Task: estimate the transition-state theory with Eckart tunneling on ωB97M-V//ωB97X-D3(BJ) result for the reaction of HfCl4 with CH3CH2OH to form Hf(CH3CH2O)Cl3 and HCl in the gas phase (remark: this method missed its lab check on rates).
Answer: log₁₀[k∞(100 °C)/(cm³ molec⁻¹ s⁻¹)] -13.6, log₁₀[k∞(200 °C)/(cm³ molec⁻¹ s⁻¹)] -13.7, log₁₀[k∞(300 °C)/(cm³ molec⁻¹ s⁻¹)] -13.7 and log₁₀[k∞(400 °C)/(cm³ molec⁻¹ s⁻¹)] -13.7

Q: What does r²SCAN+rVV10 give for scandium- and hydrogen-doped tetragonal HfO2 (space group P42/nmc) with Sc on 6.25% of the cation sites and H on 3.12% of the anion sites (stress-free, one quasi-random Hf30Sc2O62H2 cell) (remark: the cell is held, and may deform if free)?
A: The mean Z* of Sc is 3.87 e, the mean Z* of Hf is 5.24 e, the mean Z* of O is -2.63 e and the mean Z* of H is -0.95 e.

Task: estimate the HSE result for the S-N pair (S_C–N_i) in 4H-silicon carbide (4H polytype, charge 0, spin 1/2, on the hexagonal site of C, about C1 symmetry, nucleus: C with 4 Si at 1.86 to 1.90 Å, 1.86 Å from the atom with the most spin) (remark: this charge is never the stable one).
Answer: Voronoi spin population of the atom 0.030 electrons, s contribution to the site's PAW-sphere spin magnetisation 0.004 electrons and p contribution to the site's PAW-sphere spin magnetisation 0.006 electrons

Task: estimate the HSE result for Co on Zn's site in ZnTe (space group F-43m) (in its lowest form at each charge) (remark: not checked against measurements).
Answer: hydrostatic strain-induced shift in formation energy for charge state q = 0 at ΔV/V = -1.5% -7 meV, hydrostatic strain-induced shift in formation energy for charge state q = 0 at ΔV/V = +1.5% 6 meV, change in defect formation energy at -2% biaxial strain in the (001) plane, most favorable orientation, charge state 0 -10 meV, change in defect formation energy at +2% biaxial strain in the (001) plane, most favorable orientation, charge state 0 6 meV, formation enthalpy change of the defect in charge state 0 with uniaxial loading along [110] to -1% strain, preferred orientation -2 meV and formation enthalpy change of the defect in charge state 0 with uniaxial loading along [110] to +1% strain, preferred orientation 2 meV

Q: What does harmonic transition-state theory on rev-vdW-DF2 give for the reaction AlH2(dmap)* → AlH2* + dmap* on Al/Cu-terminated θ-CuAl2(101) (dmap: 1-dimethylamino-2-propoxide) (remark: this method missed its lab check on barriers; a bond is so stretched that an adsorbate may be little more than its pieces; the barrier may be far too high, as the path may not begin at the reactant's lowest pose; DFT didn't follow the whole path)?
A: The log10(kf/s⁻¹) at 200 °C is 2.6, the log10(kf/s⁻¹) at 300 °C is 4.5 and the log10(kf/s⁻¹) at 400 °C is 5.7.

Task: estimate the r²SCAN+rVV10 result for a shorted capacitor of tetragonal (P4mm) PbZr0.5Ti0.5O3 (001) between TiN(001) electrodes (16 cation planes thick, ending in (Zr,Ti)O2 below and PbO above, ordered alloy, rock-salt TiN strained to fit the film, abrupt single-domain model, polarized away from the top interface, planes counted from the interface that the polarization points away from) (remark: not checked against measurements; the electrode is strained by up to 5.5%).
Answer: cation ⟨q_Bader⟩ in cation layer 13 1.39 e, cation ⟨q_Bader⟩ in cation layer 14 2.43 e, cation ⟨q_Bader⟩ in cation layer 15 1.38 e and cation ⟨q_Bader⟩ in cation layer 16 2.17 e

Q: What does rev-vdW-DF2//r²SCAN+rVV10 give for aniline adsorbed on bare α-Al2O3(1-102) (coverage 0.82 per nm², intact)?
A: The energy of adsorption, negative when adsorption is favorable is -1.77 eV.

Task: estimate the binary-encounter-Bethe (BEB) theory on Hartree-Fock orbitals with an ωB97M-V threshold result for gaseous SiCl3(OiPr) (name: trichloro(isopropoxy)silane) (remark: not checked against measurements).
Answer: electron collisional ionisation rate coefficient in a Maxwellian plasma with kT_e = 2 eV 2e-16 m³/s, electron collisional ionisation rate coefficient in a Maxwellian plasma with kT_e = 3 eV 2.3e-15 m³/s and electron collisional ionisation rate coefficient in a Maxwellian plasma with kT_e = 5 eV 1.9e-14 m³/s

Q: What does RPBE//rev-vdW-DF2 give for the reaction Ru(Me-amd)2(CO)2* → Ru(CH3NC(CH3)NCH2)(Me-amd)(CO)2* + H* on Ru(10-15) precovered with 5.9 O per nm² (1.69 nm² cell, Me-amd: N,N'-dimethylacetamidinate) (remark: the layer rearranges into a higher form than its reference, and a lower one may exist; the search may have missed a lower arrangement of the layer; it binds differently on the clean surface)?
A: The ETS(covered) − ETS(clean), both relative to the gas phase is 2.41 eV.

Task: estimate the rev-vdW-DF2 result for an ordered monolayer of the carboxylic acid C7HF5O2 (R-COOH → RCOO* + ½ H2, R = pentafluorophenyl) on bare Pt(111) (3.75 molecules per nm², 2 per cell).
Answer: mean count of surface attachment bonds 2 per molecule and average length of the bonds between the molecule's oxygen and surface platinum 2.12 Å

Task: estimate the B3LYP-D4/C-PCM with 12 explicit outer waters result for aqueous [Ba(C6H5O7)(H2O)5]⁻ (dodecahedral, singlet, ligand bound by 1 alcohol OH and 2 carboxyl O, protonated at coordinated alcohol O; ligand, in any protonation state: citrate).
Answer: average barium–alcohol OH bond length 2.728 Å, ⟨r(Ba–O_carboxyl)⟩ 2.801 Å, mean Ba–O(H2O) bond length 2.852 Å and number of HOH···solute hydrogen bonds from the outer waters 11

Q: What does RPBE on rescaled r²SCAN geometries give for an unsupported nanowire of diameter 0.98 nm with its axis along [2-1-10], made of Al3Pd2 (space group No. 164) (20 atoms per repeat, as Al12Pd8) (remark: this method missed its lab check on elements' work functions)?
A: The WF is 4.11 eV.

Q: What does HSE06 ΔSCF on r²SCAN geometries give for the Mg-N pair (Mg_Ga–N_As) in zinc-blende gallium arsenide (space group No. 216) (charge -1, atom: N with 3 Ga at 2.02 Å and 1 Mg at 2.12 Å, part of the defect) (remark: such values missed their lab check; one k-point can split like atoms by about 0.3 eV)?
A: The N 1s core-level shift with respect to N_As in the 0 charge state is -0.68 eV.

Q: What does binary-encounter-Bethe (BEB) theory on G0W0 levels//ωB97X-D3(BJ) give for gaseous HiPr-amd (name: N,N'-diisopropylacetamidine) (remark: not checked against measurements)?
A: The total electron impact ionisation cross-section at 70 eV is 27.9 Å², the total electron impact ionisation cross-section at 100 eV is 27.1 Å², the total electron impact ionisation cross-section at 200 eV is 21.5 Å², the total electron impact ionisation cross-section at 500 eV is 12.5 Å² and the total electron impact ionisation cross-section at 1000 eV is 7.58 Å².

Task: estimate the r²SCAN+rVV10 result for MoCl5 on an unpassivated rutile TiO2(110) surface (coverage 0.87 per nm², intact) (remark: at best metastable, as a reacted form is lower in r2SCAN+rVV10).
Answer: net atoms-in-molecules (Bader) charge on the adsorbate 0.05 e, vacuum level shift ΔE_vac due to adsorption -0.72 eV and adsorbate spin magnetic moment from Hirshfeld partitioning (absolute value) 0.99 Bohr magnetons

Task: estimate the PBE0-D4//rev-vdW-DF2 result for solid Sr(C9H10BN6)2 (C9H10BN6 has SMILES c1cnn([BH-](n2cccn2)n2cccn2)c1) (molecular crystal, space group P21/c, 4 formula units per primitive cell) (remark: the same calculation in rev-vdW-DF2 missed its lab check on differences between like compounds).
Answer: ΔH_subl at T = 298 K 152.9 kJ mol⁻¹

Q: What does r²SCAN give for an O atom (bonded to 1 Ga and 2 Zn; to 1 Ga and 3 Zn without the defect; 2.84 Å from the defect) at an O vacancy holding one H (charge +1; as H on metal; the missing O was bonded to 2 Ga and 1 Zn; nearest metals Zn at 1.7 Å, Ga at 1.8 Å, Ga at 3.1 Å, Ga at 3.3 Å and Ga at 3.3 Å) in amorphous gallium zinc oxide with an atomic Ga:Zn ratio of 2:1 (remark: not checked against measurements; a learned potential made the glass; without the cell's charged background, about 0.2 eV higher per unit of positive charge; with the core hole its sign may differ)?
A: The initial-state ΔBE(O 1s) vs. the O mean in the defect-free film is -0.41 eV and the initial-state O 1s core-level binding energy shift relative to the same atom in the defect-free structure is -0.29 eV.

Q: What does r²SCAN molecular dynamics give for the recoil ejection of HfF from the surface of fluorinated monoclinic HfO2(-111) surface with 18.3 F atoms per nm² (kick along the outward normal to the group HfF as a whole with ligands that it shared with its neighbours, which has 4 Hf-O, 3 Hf-F and 1 F-Hf bonds to the surface and whose Hf lies 2.72 Å below the highest atom, 1.31 nm² cell at 0 K, one trajectory after a recoil of 22.25 eV, the departing fragment being the kicked atoms with any ligands that hung on them, less any that have broken away) (remark: may be off, as the trajectory didn't conserve energy well)?
A: The Δz of the departing fragment at 12.83 fs is 0.58 Å, the Δz of the departing fragment at 23.25 fs is 1.02 Å, the Δz of the departing fragment at 36.81 fs is 1.54 Å, the Δz of the departing fragment at 50.22 fs is 2.02 Å, the Δz of the departing fragment at 64.62 fs is 2.50 Å and the Δz of the departing fragment at 79.71 fs is 3.02 Å.

Task: estimate the r²SCAN result for an O atom (bonded to 4 In; 3.29 Å from the defect) at interstitial H (charge -1; as a hydroxyl; nearest metals Zn at 2.5 Å, Zn at 2.7 Å, In at 2.8 Å, In at 2.8 Å and In at 3.0 Å) in amorphous indium zinc oxide with an atomic In:Zn ratio of 1:1 (remark: such values missed their lab check; a learned potential made the glass; it may ionize in a larger cell; metals trap two of the electrons, and in HSE06 such forms are almost never as stable as charge +1).
Answer: ¹⁷O quadrupole coupling constant (C_Q) 2.11 MHz and EFG asymmetry parameter η 0.60

Task: estimate the GGA-PBEsol result for the band of the symmetric C-H stretch of CH3 bonded to Si (3 modes per cell) at the reacting site after the step N-H* + SiMe3(NMe2) → N-SiMe3* + HNMe2 on amorphous Si3N4 with 4.3 NH2 and 4.3 NH per nm² (1.2 nm² cell) (remark: one small patch, and a learned potential made the glass; the product may have lower forms).
Answer: mean length of the bonds involved in the stretch 1.105 Å

Q: What does r²SCAN+rVV10 give for wurtzite Zn0.67Mg0.33O with In on 4.17% of the cation sites and compensating vacancies on 2.08% of the cation sites (stress-free, one quasi-random Zn29Mg16In2O48 cell, uniform polarization reversal through the layered hexagonal structure) (remark: this method missed its lab check; real films switch at far lower fields)?
A: The Ec,int from the path's maximum slope, forward direction is 8.0 MV/cm and the intrinsic coercive field from the maximum slope of the switching path, backward is 6.7 MV/cm.

Task: estimate the HSE result for a Ti-on-B substitution in boron nitride (BN) (space group No. 216) (in its lowest form at each charge) (remark: not checked against measurements).
Answer: principal value of the isotropic elastic dipole tensor, P, for q = 0 (positive = expansive) 30.5 eV

Q: What does r²SCAN give for an In atom (bonded to 6 O at 2.15 to 2.30 Å) in amorphous indium gallium zinc oxide with an atomic ratio of In:Ga:Zn = 3:2:1 (defect-free, quenched sample 8) (remark: such values missed their lab check, which had only other elements; a learned potential made the glass)?
A: The ¹¹⁵In NMR quadrupolar coupling parameter C_Q is 136 MHz and the EFG asymmetry parameter η is 0.06.

Q: What does DD-PBE0 give for interstitial H in a non-crystalline In-Hf-Zn mixed oxide (In:Hf:Zn = 3:1:2 by moles of metal) (145-atom sample no. 6, Fermi level at the conduction band minimum, against ½H2) (remark: a learned potential made the glass; the activation energy is too high, to judge by measurements on In-Ga-Zn oxides; corrected for the glass's own relaxation)?
A: The E_f + Em (lowest formation energy, long-range migration barrier), q = +1 is 0.77 eV.

Q: What does DD-PBE0 on HSE06 geometries give for O on N's site next to Ti on Al's site in wurtzite AlN (space group P63mc) (charge +1, spin 1/2, about Cs symmetry, nucleus: Al with 4 N at 1.87 to 1.90 Å, 3.16 Å from the atom with the most spin, mean of 2 alike)?
A: The ²⁷Al CQ is -2.19 MHz and the Voronoi spin population of the atom is 0.004 electrons.

Task: estimate the RPBE on r²SCAN geometries result for interstitial Zn (Zn_i) diffusion in molybdenum phosphide (MoP) (space group No. 187) (remark: not checked against measurements).
Answer: migration barrier in all three dimensions 1.46 eV and formation energy of the highest transition state for Zn migration, referenced to bulk Zn 6.05 eV

Q: What does ωB97X-D3(BJ) give for gaseous Ti(CH3CH2O)Br3?
A: The μ_tot is 4.11 D.

Task: estimate the ωB97X-D3(BJ) result for the reaction of AlHCl2 with H2 to form AlH2Cl and HCl in the gas phase.
Answer: new Al–H bond length in the first product 1.57 Å, Mayer bond index for the Al-H bond formed in the first product 0.95, charge on Al in the first product from Hirshfeld population analysis 0.52 e, d(H–Cl) of the new bond in the second product 1.28 Å and Mayer bond order between the newly bonded H and Cl atoms in the second product 0.99

Task: estimate the r²SCAN+rVV10 result for a top Mg atom (originally bonded to 5 O) carrying 2 Cl and 1 PEt3 (the surface has 2 H on its O atoms) on bare MgO(100) (1.41 nm² cell) (remark: a state may be metastable).
Answer: Bader atomic charge of Mg 1.73 e, Q_Bader(ligands, total) -1.72 e, distance the Mg atom is displaced outwards 1.29 Å, shortest bond length between the Mg atom and the surface 2.04 Å and no. of Mg-surface bonds left 2

Q: What does r²SCAN+rVV10 give for BF3 adsorbed on fluorinated bixbyite Y2O3(111), with 3.1 bridging F per nm² (coverage 0.52 per nm², intact) (remark: not checked against measurements)?
A: The energy of adsorption, negative when adsorption is favorable is -2.86 eV.

Task: estimate the HSE06-D3(BJ)//r²SCAN+rVV10 result for the reaction I* + H* → HI(g) (recombinative desorption) at facing atoms of two dimer rows (Si-I and Ge-H) on otherwise clean Si(001)-(2×1) surface (2.36 nm² cell) (remark: not checked against measurements; a state with two lone dangling bonds may have a lower, spin-polarized form).
Answer: ΔE to the non-interacting products (reaction energy) 2.40 eV

Q: What does binary-encounter-Bethe (BEB) theory on G0W0 levels//ωB97X-D3(BJ) give for gaseous ScCl2(NHMe) (name: dichloro(methylamido)scandium) (remark: not checked against measurements)?
A: The maximum total ionisation cross section by electron impact is 16.2 Å² and the peak position of the electron-impact ionization cross section is 71 eV.